First-principles data

hcp Ru asymmetric 64° GB (8 -9 1 12)/(3 2 -5 -18) with interstitial O (MLFF-screened site, rank 1 out of 159 counting from the most stable, areal solute concentration 0.8 atoms/nm²) was studied in r2SCAN meta-GGA, where its shortest O-Ru distance equals 1.96 Å, its Bader charge of the O solute equals -0.96 e and its Voronoi volume of the O solute equals 11.7 Å³.